First-principles data

NaLi2Ag3C6 (space group R32) | DFT (PBEsol) | K0 36 GPa
Ba4Sr2ZrO8 (space group I4/mmm) | DFT (PBEsol) | K0 84 GPa